Computed values

Compound	Case	Method	Remark	Result
the reaction SiBr3I* → SiBr3* + I* on Si-terminated Mo5Si3(110)	-	r2SCAN+rVV10//rev-vdW-DF2	the same calculation in rev-vdW-DF2 missed its lab check; DFT didn't follow the whole path	forward barrier Ea,fwd, referenced to the adsorbed reactant 0.18 eV; ETS − E(gas-phase reactant) -0.59 eV
the reaction RuCl2(CO)* → RuCl(CO)* + Cl* on Al/Ru-terminated RuAl(110)	-	rev-vdW-DF2	this method missed its lab check	forward barrier Ea,fwd, referenced to the adsorbed reactant 0.15 eV
the reaction CH3* → CH2* + H* on Si-terminated tetragonal MoSi2(112) precovered with 6.5 CH3 per nm²	1.24 nm² cell	r2SCAN+rVV10//rev-vdW-DF2	the same calculation in rev-vdW-DF2 missed its lab check on clean surfaces' barriers; the surface itself rearranges; the layer rearranges into a higher form than its reference, and a lower one may exist; the layer has a lower arrangement that the search missed; may include a further rebuilding of the surface	forward barrier Ea,fwd, referenced to the adsorbed reactant 0.29 eV
the reaction SiH3CH3* → SiH2CH3* + H* on Si-terminated Mo3Si(110) precovered with 3.7 N(CH3)2 per nm²	1.35 nm² cell	r2SCAN+rVV10//rev-vdW-DF2	the same calculation in rev-vdW-DF2 missed its lab check on clean surfaces' barriers; the layer rearranges into a higher form than its reference, and a lower one may exist; the search may have missed a lower arrangement of the layer	forward barrier Ea,fwd, referenced to the adsorbed reactant 0.51 eV; reverse Ea relative to isolated adsorbed products 0.55 eV; ETS − E(gas-phase reactant) -0.74 eV; change in transition-state energy from the clean surface, with both energies relative to the gas 0.54 eV